First-principles data

PET-MAD-S 1.6 (machine-learned potential) gives HfZr2Se4 [P1, #1] a volume of 22.6 Å³ per atom.
DFT (PBEsol) gives Ca6SeTe5 [C2/m, #12] a volume of 30.2 Å³ per atom.